When Ga7BN8 [No. 8] is calculated with DFT (r2SCAN), the calculated energy gap is 2.54 eV.
We ran DFT (r2SCAN) on Sc4TiN4 [No. 166] and found that its bulk elastic modulus is 162 GPa.
We ran DFT (r2SCAN) on Hf2CoCuGe2 [P3m1] and found that its total magnetic moment per atom is 0.00 μB per atom.
We ran DFT-PBEsol on Hf2VAl3 [No. 166] and found that its volume per atom is 16.9 Å^3/atom.
When the (211) surface of Mn5Al8 [I-43m] is calculated with DFT (r2SCAN), the surface energy per unit area is 1.66 J/m^2.
We ran the study of doping limits (r2SCAN+rVV10, against HSE06's band edges) on CdSnSbP [No. 9] and found that its E_pin(p-type) − E_VBM is -0.08 eV and its n-type Fermi-level limit below E_C is -0.28 eV.
We ran r2SCAN (on a learned potential's structures, which DFT didn't relax again where its forces were small, with any size correction from that potential's own relaxations) on LiNbO3-type zinc metatitanate (ion: O, by: vacancy, directions: 3) and found that its 3D O vacancy migration barrier is 0.93 eV.
When the (001) facet of CuIn3P2Te2 [No. 115] is calculated with DFT (r2SCAN) (remark: may be polar), the surface energy per unit area is 0.88 J/m^2.